DFT results

Calculations on the gas-phase dissociative ionization e⁻ + PH2(tBu) → PH(tBu) + H⁺ + 2 e⁻ with r²SCAN-D4//ωB97X-D3(BJ) (remark: not checked against measurements) yield a thermochemical threshold at 0 K of 16.92 eV.
With r²SCAN+rVV10, we obtain for a C atom (bonded to 3 H and N; C-N 1.46 Å) of intact adsorbed Hf(NMe2)4 on amorphous Si₃N₄ bearing 4.3 NH₂ groups and 4.3 NH groups per square nanometer (surface coverage 0.86 nm⁻²) (remark: one small patch, and a learned potential made the glass; the surface is metastable, as it has a lower form; a bond of the surface opens) a shortest C-H bond distance of 1.09 Å, a maximum C–H bond length of 1.10 Å and a z coordinate relative to the highest non-hydrogen atom of the slab without adsorbate of 0.8 Å.
With r²SCAN + T-matrix and Boltzmann transport, we obtain for the O_{C} defect in 4H-SiC [P6₃mc, no. 186] (4H polytype, off-center O on the hexagonal C site, neutral charge state, directionally averaged) (remark: this method missed its lab check; rough, as a distortion around the defect is nearly unstable) a phonon thermal conductivity at 300 K and a defect density of 1 × 10¹⁷ cm⁻³ of 425 W m-1 K-1, a lattice thermal conductivity at 300 K for a defect concentration of 1 × 10¹⁸ cm⁻³ of 400 W m-1 K-1, a κ_lat(300 K) at a defect concentration of 1×10¹⁹ cm⁻³ of 292 W m-1 K-1 and a lattice heat conductivity for 1 × 10²⁰ defects per cubic centimetre at 300 K of 115 W m-1 K-1.
Calculations on the ligand transfer F* + Al(CH3)3 → CH3* + AlF(CH3)2, which hands CH3 to a top Al atom (originally bonded to 3 O and 3 F) on fluorine-passivated α-Al₂O₃(0001) with 15.3 fluorine atoms per nm² (1.37 nm^2 surface supercell) with transition-state theory on r²SCAN+rVV10 (remark: this method missed its lab check on barriers; a surface atom is also pulled from its site; the products lie above the transition state) yield a log10 of the kinetic constant in s⁻¹ for the adsorbed molecule passing over the barrier at 150 °C of -3.8, a log10 of the kinetic constant in s⁻¹ for the adsorbed molecule passing over the barrier at 250 °C of -0.6 and a log10 of the kinetic constant in s⁻¹ for the adsorbed molecule passing over the barrier at 350 °C of 1.6.